Simulation summary

## cubic BiCrO3 in Fd-3m
r2SCAN+U results
heat of formation: -1.69 eV atom⁻¹

## monoclinic Fe2TiO5 in Cc
r2SCAN+U results
heat of formation: -2.28 eV atom⁻¹
experimental value: Fe2TiO5 (pseudobrookite, Cmcm): formation enthalpy = -1753.5 kJ/mol (298 K)

## monoclinic K3LiSiO4 in C2
PBE results
heat of formation: -2.11 eV atom⁻¹

## tetragonal BaGd2PdO5 in P4/mbm
r2SCAN results
heat of formation: -2.90 eV atom⁻¹

## Th3Pd5-type Er3Si5
r2SCAN results
heat of formation: -0.69 eV atom⁻¹

## orthorhombic SrNb2O6 in Amm2
r2SCAN results
heat of formation: -3.09 eV atom⁻¹

## orthorhombic CaC2O4F2 in Fdd2
PBE results
heat of formation: -2.09 eV atom⁻¹

## cubic NaSrSb in F-43m
r2SCAN results
heat of formation: -0.98 eV atom⁻¹

## tetragonal AgV2O2F5 in I4/mmm
r2SCAN+rVV10 results
heat of formation: -2.62 eV atom⁻¹

## KMo2Cl5F2 in C2
r2SCAN results
heat of formation: -1.76 eV atom⁻¹

## tetragonal KIr2SbAs in P4/nmm
r2SCAN results
heat of formation: -0.44 eV atom⁻¹

## MoSeO5 in Cm
r2SCAN+U results
heat of formation: -1.38 eV atom⁻¹

## rhombohedral CdHfO3 in R-3
PBE results
heat of formation: -2.47 eV atom⁻¹

## monoclinic RbAgPO4 in P2/c
r2SCAN results
heat of formation: -1.78 eV atom⁻¹

## tetragonal SrRh2Ge2 in P4/nmm
r2SCAN results
heat of formation: -0.76 eV atom⁻¹

## rhombohedral Ca3S2Br2 in R-3m
r2SCAN+rVV10 results
heat of formation: -2.40 eV atom⁻¹